NaLiS₂ (C2/m, #12), (010) surface plane, 9.2 Å film
functional: DFT (LDA)
E_vac − E_VBM: 4.87 eV